Simulation summary

crystal; space group; system; method; remark; result
hydroxylated (101) face of α-cristobalite SiO2 with 4.9 OH nm⁻² present as single silanols; -; "band of the Si-O stretch of OH bonded to Hf and Si (mixed with the torsion of OH bonded to Si; 2 modes per cell) at the reacting site before the step Hf-O-H* + Hf(NMe2)4 → Hf-O-Hf(NMe2)3* + HNMe2 (earlier: HfCl4 binds at O-H and loses Cl as HCl, then H2O replaces the grafted group's Cl with OH, releasing HCl (three times)), in-plane cell area of 1.6 nm²"; rev-vdW-DF2; -; mean length of the stretching bonds 1.682 Å
the aqueous cleavage of the Si-O bond of Si(CH3)(OH)2-OSi(OH)3 (a cluster model of a low-k organosilicate) by HF with HCl; -; 3 further explicit waters, etchant at 1 mol/L, its parts already together, associative path; r2SCAN-D4/SMD//B3LYP-D4; "this method missed its lab check; in ωB97M-V/SMD it lies below a neighboring minimum, so is no barrier from that side"; Gibbs energy of the third transition state relative to the separated reactants (Si-O breaks and H transfer, 25 °C) 33.8 kJ/mol
beta-silicon nitride; -; pair made of a Si-on-N antisite and a substitutional Hf impurity at the Si site (SiN–HfSi), charge 0, spin 1/2, on the N site with 3 Si at a mean 1.74 Å, about C1 symmetry, nucleus: Si with 4 N at 1.71 to 1.73 Å, 5.14 Å from the atom with the most spin; DD-PBE0 on HSE06 geometries; the isotropic part lacks core polarization; "isotropic ²⁹Si hyperfine coupling a -10.9 MHz; axial ²⁹Si hyperfine coupling b (A∥ = a + 2b) -0.86 MHz"
germanium; #227; ordered alloy formed by replacing 1 out of every 16 Ge atoms with Zn, neutral Ge15Zn supercell, space group F-43m, uniaxial tension along [111], all other stress components relaxed; DFT-r2SCAN; -; "distance between the Ge-Ge neighbours that the load stretches most (at 0% tensile strain) 2.469 Å; distance between the Ge-Ge neighbours that the load stretches most (at 1% tensile strain) 2.484 Å; distance between the Ge-Ge neighbours that the load stretches most (at 2.5% tensile strain) 2.505 Å; distance between the Ge-Ge neighbours that the load stretches most (at 5% tensile strain) 2.545 Å; distance between the Ge-Ge neighbours that the load stretches most (at 7.5% tensile strain) 2.591 Å; distance between the Ge-Ge neighbours that the load stretches most (at 10% tensile strain) 2.643 Å"
Si2N2O; Cmc21; B on Si's site next to B on Si's site, charge -1, spin 1/2, about C1 symmetry, nucleus: B with 1 O at 1.46 Å and 3 N at 1.55 to 1.68 Å, part of the defect, 1.68 Å from the atom with the most spin; PBEsol on HSE06 geometries; -; "isotropic ¹¹B hyperfine coupling a -11.8 MHz; axial ¹¹B hyperfine coupling b (A∥ = a + 2b) 1.64 MHz; quadrupole coupling eQVzz/h of ¹¹B 0.58 MHz; net spin on the atom (in its Voronoi cell) -0.009 electrons"
vanadium nitride; #187; vacancy-mediated Ir diffusion, V-site substitutional–vacancy pair, vacancy also on the V site; DFT-r2SCAN; this method missed its lab check; activation energy of diffusion at a fixed vacancy concentration 2.13 eV
S-doped BP (F-43m, 6.7×10²⁰ cm⁻³, 1.56% of P sites substituted); -; neutral dopants arranged periodically, fixed undoped r2SCAN cell, without spin-orbit interaction; TASK on r2SCAN geometries; not checked against measurements; dopant scattering potential for electrons (rms matrix element times cell volume, between states 0.69 Å⁻¹ apart and 0.04 eV from the band edge) 14 eV Å³
silicon; #227; cleavage along a (111) plane doped with Ge at Si sites, germanium sheet concentration 7.8/nm², equivalent to 1 in each primitive planar cell, neutral supercell, split at an interlayer distance of 2.36 Å; DFT-r2SCAN; -; traction (at a rigid opening of 2.2 Å) 2.50 GPa
SiH2Cl2 adsorbed on the clean Ru(10-10) surface; -; molecularly adsorbed at 1.09 per nm²; vdW-DF2; at best metastable, as a reacted form is lower in r2SCAN+rVV10; shortest bond from adsorbate Cl to surface Ru 2.86 Å
amorphous In-Ga-Zn oxide (In:Ga:Zn = 2:1:2); -; "O atom (bonded to 3 In and 1 Ga; to 2 In and 1 Ga without the defect; 3.33 Å from the defect) at an O vacancy (charge 0; the missing O was bonded to 3 In and 1 Zn; nearest metals In at 1.7 Å, Zn at 1.8 Å, In at 2.1 Å, In at 2.6 Å and Zn at 3.5 Å)"; DFT-r2SCAN; "not checked against measurements; a learned potential made the glass; with the core hole its sign may differ"; "initial-state O 1s binding-energy shift (relative to its element's mean in the defect-free film) 0.45 eV; initial-state O 1s binding-energy shift (relative to the same atom without the defect) 0.17 eV"
bare bixbyite In2O3(111); -; recoil ejection of O from the surface, kick along the outward normal to the O atom, which has 4 O-In bonds to the surface and lies 1.36 Å below the highest atom, 1.78 nm² cell at 0 K; r2SCAN molecular dynamics; not checked against measurements; "outward kinetic energy left to the O once it has escaped (estimated after a recoil of 7.58 eV) 0.26 eV; outward kinetic energy left to the O once it has escaped (estimated after a recoil of 9.35 eV) 2.27 eV"
zincblende boron nitride; -; B vacancy (VB), overall spin moment 2 μB when the defect charge is +1, 3 μB when it is 0, metastable arrangement when it is +1; DD-r2SCAN; "may be a broken-symmetry spin state; such values missed their lab check"; "relaxation energy (charge +1, from the geometry of charge 0) 0.36 eV; Huang Rhys factor (charge +1, from the geometry of charge 0) 3.4; effective phonon energy (charge +1, along the +1/0 configuration coordinate) 86 meV; relaxation energy (charge 0, from the geometry of charge +1) 0.37 eV; Huang Rhys factor (charge 0, from the geometry of charge +1) 3.5; effective phonon energy (charge 0, along the +1/0 configuration coordinate) 88 meV"
4H-SiC; P63mc; C on Si's site next to Mg on Si's site, 4H polytype, charge 0, spin 1, on the hexagonal site of Si and the quasi-cubic site of Si, about C1 symmetry, nucleus: C with 3 Si at 1.85 Å and 1 Mg at 2.17 Å, 3.15 Å from the atom with the most spin; DFT-HSE06; the ground state is unsure; "principal ¹³C hyperfine value (smallest in size) -0.51 MHz; principal ¹³C hyperfine value (middle in size) -1.30 MHz; principal ¹³C hyperfine value (largest in size) 65.6 MHz; core-polarization part of the isotropic ¹³C hyperfine coupling -25.9 MHz"
B-Nb2O5; C2/c; Bi on Nb's site, with the pure elements as reservoirs; rev-vdW-DF2 with HSE06 band edges; not checked against measurements; "formation energy with Fermi level in mid gap 7.40 eV; most stable charge with Fermi level in mid gap 0.00 e"
reaction Ir(MeCp)(chd)* → Ir(cyclo[C(CH2)CHCHCHCH])(chd)* + H* on Ir(111) precovered with 5.6 CO per nm²; -; 1.61 nm² cell, chd: 1,3-cyclohexadiene; r2SCAN+rVV10//rev-vdW-DF2; "the same calculation in rev-vdW-DF2 missed its lab check on clean surfaces' barriers; includes a transfer of charge that depends on the cell, and is probably overstated"; activation barrier from the adsorbed reactant 0.48 eV
clean monoclinic HfO2(001) surface; -; "surface O atom (bonded to 2 Hf, and to Mo of the adsorbate; 0.5 Å above the adsorbate-free surface's top heavy atom) beside reacted MoF6 (split into F4Mo (on Hf and O) and 2 × F (on Hf)), adsorption density 0.95 nm⁻²"; r2SCAN ΔSCF on r2SCAN+rVV10 geometries; "its lab check passed, but had no case like this; the surface is metastable, as it has a lower form; other products may be lower; less sure, as electrons probably drifted into a level that the hole pulls down"; "core-level O 1s binding energy (from the vacuum level of the adsorbate-free surface, calibrated to one measured line) 537.91 eV; core-level O 1s binding-energy shift (relative to the substrate's own line) 1.86 eV; final-state (screening) part of the O 1s shift (relative to the substrate's own line) -0.10 eV"
water-induced Sc–O bond scission in aqueous Sc(OH)F(H2O)-OSc(OH)2(H2O) (a molecular model of Sc2O3); -; hydrolysis in pure water, 3 additional explicit water molecules; ωB97M-V/SMD//B3LYP-D4; "this method missed its lab check; the change with temperature is unreliable; the metal has fewer neighbors than in many solids, so may react far more easily than its film; the metal may hold too few waters; ωB97M-V's barriers on metals are below measured ones; forms with a further bridge, which can be much lower, were left out"; log10 of the Eyring rate per bond in s⁻¹ (80 °C, in pure water) 6.2
the reaction Ni(CH2CHCH2)2* + O* → Ni(CH2CHCH2)* + CH2CHCH2O* on Ni(111); -; -; optB88-vdW//rev-vdW-DF2; "the same calculation in rev-vdW-DF2 missed its lab check; the saddle is only one stage's, and another may be higher; DFT didn't follow the whole path"; activation barrier from the separately adsorbed reactants 1.17 eV
amorphous In-Ga-Zn oxide (In:Ga:Zn = 10:1:1); -; O atom (bonded to 4 In at 2.07 to 2.33 Å), defect-free, quenched sample 6; HSE06 on r2SCAN geometries; "such values missed their lab check; a learned potential made the glass"; quadrupole coupling C_Q of ¹⁷O 1.76 MHz
monoclinic ZrO2; P21/c; C on O's site next to Y on Zr's site, charge 0, at a 3-fold site of O, C1 symmetry, atom: the defect's C, with 1 O and 2 Zr as neighbours; DFT-r2SCAN; -; "single-atom (Einstein) wavenumber (stiffest axis, with all other atoms held) 786 cm-1; single-atom (Einstein) wavenumber (middle axis, with all other atoms held) 560 cm-1; single-atom (Einstein) wavenumber (softest axis, with all other atoms held) 360 cm-1"
aqueous acid attack by H3O⁺ on cluster-modeled HfO2 (Hf(OH)3-OHf(OH)3) with hydrolytic Hf-O bond rupture; -; 6 more waters included explicitly, 1 mol dm⁻³ etchant, proceeds by hydrolysis; LC-ωPBE-D3(BJ)/SMD//B3LYP-D4; "this method missed its lab check; the metal has fewer neighbors than in many solids, so may react far more easily than its film; the metal may hold too few waters; ωB97M-V's barriers on metals are below measured ones; forms with a further bridge, which can be much lower, were left out"; "Gibbs energy barrier at 25 °C (largest rise from the reactants or any minimum reached first) 63.9 kJ/mol; log10 of the Eyring rate per bond in s⁻¹ (25 °C, 1 mol/L of etchant) 1.6"
Au diffusion along the Σ5(210)[001] STGB in fcc Rh; -; -; DFT-PBEsol; the same calculation in r2SCAN missed its lab check; segregation energy from its most stable site in bulk Rh (negative if bound) -0.76 eV
(100) face of cubic TaN carrying 15.6 adsorbed fluorine atoms per nm², with no adsorbates beforehand; -; reaction 1/2 F2(g) → F(surface), surface area of 0.77 nm² per cell; r2SCAN+rVV10; "not checked against measurements; a rebuilt layer, which a real surface needn't reach; r2SCAN+rVV10's magnetism here may be an artefact; the slab may be too thin; the starting surface has a lower form"; "mean reaction energy (from zero up to this coverage) -4.68 eV; mean reaction energy (from 10.4 per nm² up to this coverage) -4.61 eV"
In-Ga-Zn oxide (amorphous, 3:1:2 metal atomic ratio); -; "O atom (bonded to 4 In; 2.78 Å from the defect) at an O vacancy holding two H (charge +2; as one H on metal and a hydroxyl; the missing O was bonded to 4 In; nearest metals In at 2.1 Å, In at 2.3 Å, In at 2.3 Å, In at 2.6 Å and Ga at 3.5 Å)"; DFT-r2SCAN; "such values missed their lab check; a learned potential made the glass"; "quadrupole coupling C_Q of ¹⁷O 1.19 MHz; field-gradient asymmetry η 0.69"
N dangling bond (backed by two Si) with added F near the interface of Si3N4 on the polar faces of GaN; -; a-Si3N4/GaN(0001) Ga-face, interface 1, 5.4 Å into the a-Si3N4; DFT-HSE06; "one site in one model; the site was built around H, so may be tight; a lower structure may be missing; a nearby site is lower; a lower state of another sort isn't counted; not checked against measurements"; binding energy (positive if bound) relative to interstitial F 4.7 Å into the amorphous Si3N4 (Fermi level at the VBM of GaN) -0.85 eV
beta-gallium oxide; #12; substitutional Si impurity at the O site (SiO), Wyckoff letter i, multiplicity 4, bonded to 3 Ga, mean bond length 1.87 Å; DD-RSH-CAM; "an unsure finite-size correction; the host's gap may be too wide"; "transition level above valence band (+6/+4) 3.49 eV; transition level below conduction band (+6/+4) 2.24 eV"
clean C54-TiSi2(001); -; C atom (bonded to 3 H and C, and to Ti of the surface) of intact adsorbed SiH3(NiPr2), adsorption density 0.64 nm⁻²; PBEsol ΔSCF on r2SCAN+rVV10 geometries; "its lab check passed, but had no case like this; the thin slab distorts; the surface is metastable, as it has a lower form; a bond of the surface opens"; core-level C 1s binding energy (from the Fermi level, calibrated to one measured line) 285.02 eV
amorphous In-Zn oxide (In:Zn = 5:1); -; In atom (bonded to 6 O at 2.13 to 2.29 Å), defect-free, quenched sample 5; DFT-r2SCAN; "such values missed their lab check, which had only other elements; a learned potential made the glass"; "quadrupole coupling C_Q of ¹¹⁵In 127 MHz; field-gradient asymmetry η 0.41"
the aqueous oxidation of the Si-H bond of Si(SiH3)F2-H (a cluster model of silicon) by H2O2 with HCl; -; 3 further explicit waters, etchant at 1 mol/L, its parts already together, multistep oxidation; LC-ωPBE-D3(BJ)/SMD//B3LYP-D4; this method missed its lab check; "Gibbs energy barrier at 25 °C (largest rise from the reactants or any minimum reached first) 120.1 kJ/mol; log10 of the Eyring rate per bond in s⁻¹ (25 °C, 1 mol/L of preassociated etchant) -8.2"
H-covered AlN(0001); -; reaction AlCH3(g) + H* → AlH(CH3)* (insertion in a surface bond) at a surface Al atom, H on three top atoms in four, 1.00 nm² cell; transition-state theory on r2SCAN+rVV10; not checked against measurements; "log10 of the rate constant of crossing the barrier in s⁻¹ (from the adsorbed state, 1100 °C) 8.0; log10 of the rate constant of crossing the barrier in s⁻¹ (from the adsorbed state, 1350 °C) 8.8; log10 of the rate constant of crossing the barrier in s⁻¹ (from the adsorbed state, 1600 °C) 9.4"
Al-doped tetragonal (P42/nmc) Hf0.75Zr0.25O2 with Al on 6.25% of cation sites and compensating vacancies on 1.56% of O sites; -; no applied stress, one SQS realization with cell contents Hf23Zr7Al2O63; r2SCAN+rVV10; the tetragonal cell is distorted, and is tetragonal only on average; "effective coordination number of Al 4.3; mean bond length of Al 1.825 Å; effective coordination number of Hf 6.5; mean bond length of Hf 2.126 Å; effective coordination number of Zr 6.6; mean bond length of Zr 2.144 Å"
In-Ga-Zn oxide (amorphous, 5:1:6 metal atomic ratio); -; "O atom (bonded to 3 In; 2.82 Å from the defect) at an O vacancy holding one H (charge -1; as H on metal; the missing O was bonded to 2 In and 2 Zn; nearest metals Zn at 1.8 Å, In at 1.9 Å, In at 1.9 Å, Zn at 2.5 Å and Zn at 3.1 Å)"; DFT-r2SCAN; "such values missed their lab check; a learned potential made the glass; the structure isn't a minimum in HSE06; metals trap two of the electrons, and in HSE06 such forms are almost never as stable as charge +1; the sign means little, as η is near 1"; "quadrupole coupling C_Q of ¹⁷O 3.22 MHz; field-gradient asymmetry η 0.97"